formula	space group	functional	result
CNSOF5	P-1	r2SCAN	ε∞ (r2SCAN) 2.09
As2 Ba1 O6	C2/c	r2SCAN+rVV10	elastic shear modulus 39 GPa; Young's modulus of elasticity 99 GPa